{"formula": "electron-attachment-induced fragmentation of vapor-phase AlOBr into AlBr⁻ and neutral O", "xc": "ωB97M-V//ωB97X-D3(BJ)", "remark": "not checked against measurements", "thermodynamic threshold energy at 0 K [eV]": 4.06}
{"formula": "single Ca atom on free-standing monolayer 1H-WSe₂ with a single W vacancy", "case": "where it lands from above", "xc": "r2SCAN+rVV10", "remark": "this method missed its lab check", "height relative to the layer mid-plane (negative below) [Å]": 3.23}
{"formula": "wurtzite ZnO", "sg": "P63mc", "case": "interstitial H next to interstitial H, charge 0, C3v symmetry, local vibrational mode: the highest of 3, mainly a stretch of H-H", "xc": "HSE06 at r2SCAN's lattice", "wave number within the harmonic approximation [1/cm]": 4328}
{"formula": "the aqueous equilibrium [SnF(OH)3(H2O)2] ⇌ [SnF(OH)4(H2O)]⁻ + H⁺", "xc": "LC-ωPBE-D3(BJ)/SMD//B3LYP-D4 with no outer waters and a literature proton hydration energy", "remark": "the same calculation in ωB97M-V/SMD missed its lab check; the method's mean absolute error on like measurements is 4.1 log units", "acidity constant pK_a at 25 °C": 6.0}
{"formula": "fcc Cu(111) / bcc Mo(110) junction", "case": "the lowest in energy of 3 small samples, listed from the bottom up, matched at 10:8 surface cells, strained by up to 0.9%, each crystal's close-packed rows turned from the last one's by 6°, with about 25% of the atoms exchanged at random between the two interfacial planes", "xc": "DFT-PBEsol", "remark": "the same calculation in r2SCAN missed its lab check; the mixing is imposed, and needn't be stable", "adhesion work Wa of Mo on underlying Cu, inclusive of the demixing energy [J/m2]": 3.25}
{"formula": "free-standing (101) slab of tetragonal (P42/nmc) HfO₂ with 5 cation layers", "case": "indexed on a 3.6 × 3.6 × 5.2 Å cell, with 1 H2O taken up on each face per 45 Å² cell", "xc": "LDA on r2SCAN+rVV10 geometries", "remark": "not checked against measurements; sensitive to the arrangement of H", "absolute value of the vacuum-level discontinuity across the film [eV]": 0.02}
{"formula": "TMGa on the bare MgO(100) surface", "case": "coverage 0.71 per nm², intact", "xc": "r2SCAN+rVV10", "E_def(surface) [eV]": 0.23, "energy cost of distorting the adsorbate from its free geometry to its adsorbed geometry [eV]": 0.46, "ΔE_int of the deformed adsorbate and slab [eV]": -2.10, "nonlocal dispersion contribution to the adsorption energy [eV]": -0.38}
{"formula": "In-Ga-Zn oxide (amorphous, 2:1:3 metal atomic ratio)", "case": "In atom (bonded to 5 O; 2.47 Å from the defect) at an O vacancy holding two H (charge +2; as one H on metal and a hydroxyl; the missing O was bonded to 1 In and 3 Zn; nearest metals Zn at 1.7 Å, Zn at 2.2 Å, Zn at 2.2 Å, In at 2.5 Å and Zn at 3.0 Å)", "xc": "LAK on r2SCAN geometries", "remark": "such values missed their lab check, which had only other elements; a learned potential made the glass", "QCC C_Q for In-115 [MHz]": 385}
{"formula": "bare Cu(111)", "case": "bis(ethylcyclopentadienyl)ruthenium adsorbed on a full inhibitor layer of pivalic acid (bound by tBuCOOH → C5H9O2* + ½ H2; 3.4 per nm²), less one molecule per cell,, 1.48 nm² cell, gas at 10 Pa", "xc": "transition-state theory on optB88-vdW//r2SCAN+rVV10", "remark": "not checked against measurements; the inhibitors move aside, over an unknown barrier; with estimated vibrations", "log10(θ) at adsorption-desorption equilibrium for the intact molecule, 250 °C, reactions ignored": -7.5}
{"formula": "F atom transfer from adsorbed AlF₃ to the Al-terminated Al₃Ti(110) surface, leaving AlF₂*", "xc": "r2SCAN+rVV10//rev-vdW-DF2", "remark": "this method puts whole depositions too far uphill", "reaction energy at infinite separation of the adsorbed species [eV]": 0.59}
{"formula": "Te-doped polar orthorhombic ZrO₂ (Pca2₁) with Te on 6.25% of cation sites", "case": "stress-free, one quasi-random Zr30Te2O64 cell, lowest unconstrained path found for polarization reversal in 32 formula units", "xc": "HSE06 on r2SCAN+rVV10 geometries", "calculated energy gap (at the transition state) [eV]": 4.5}
{"formula": "low-density a-InGaZnO₄ (ρ = 5.53 g/cm³)", "case": "O atom (bonded to 1 In, 1 Ga and 2 Zn; 2.94 Å from the defect) at interstitial H (charge +1; as a hydroxyl; nearest metals Zn at 2.5 Å, Zn at 2.5 Å, In at 2.8 Å, Zn at 3.4 Å and In at 3.5 Å)", "xc": "DFT (r2SCAN)", "remark": "not checked against measurements; a learned potential made the glass; without the cell's charged background, about 0.2 eV higher per unit of positive charge; with the core hole its sign may differ", "O 1s binding energy shift without final-state effects, relative to the O average in the defect-free film [eV]": -0.08, "initial-state ΔBE(O 1s) vs. the same atom without the defect [eV]": 0.16}